First-principles data

rev-vdW-DF2 gives AsPdY [Pnma] (remark: doubtful: it includes the strain energy of another functional's geometry) a heat of formation of -1.19 eV atom⁻¹.

SevenNet-l3i5 (machine-learned potential) gives B4Mn3 [Immm] a heat of formation of -0.44 eV atom⁻¹. When B4Mn3 (Immm) is measured, the formation enthalpy is -236.4 kJ/mol, or -0.35 eV/atom (orthorhombic, 298 K).

hybrid DFT (HSE06) predicts that ScCu2Al [Fm-3m] (remark: doubtful: it includes the strain energy of another functional's geometry) has a heat of formation of -0.44 eV atom⁻¹.

PBEsol+D3(BJ) gives BiCa2KO5 [Immm] (remark: doubtful: it includes the strain energy of another functional's geometry) a heat of formation of -2.12 eV atom⁻¹.

r2SCAN+SOC predicts that SrSn4 [Cmcm] (remark: doubtful: it includes the strain energy of another functional's geometry) has a heat of formation of -0.29 eV atom⁻¹.

DFT (LDA) predicts that In2Ga2S5Se [C2] (remark: doubtful: it includes the strain energy of another functional's geometry) has a heat of formation of -0.62 eV atom⁻¹.

PET-MAD-S 1.6 (machine-learned potential) predicts that HfN4Nb2Zr [P3m1] has a heat of formation of -1.64 eV atom⁻¹.

hybrid DFT (HSE06) predicts that Li2Na2PbSb2 [R-3m] has a heat of formation of -0.48 eV atom⁻¹.